First-principles data

Y2Pd3Au3 (space group R32) | r2SCAN | calculated band gap with spin-orbit coupling: 0.00 eV
α-La2W2O9 | r2SCAN | distance to the next valence band: 0.13 eV
C18H20MnN4O6S2 (space group P-1) | r²SCAN+rVV10 | electron effective mass: 5.00 electron masses
K3Cu3P2 (space group R-3m) | r2SCAN | field gradient Vzz (Cu): -9.95 ×10²¹ V/m² | field gradient's asymmetry (Cu): 0.10 | quadrupole coupling size (Cu): 52.9 MHz | highest NQR line (Cu): 26.5 MHz | field gradient Vzz (P): -0.22 ×10²¹ V/m² | field gradient's asymmetry (P): 0.00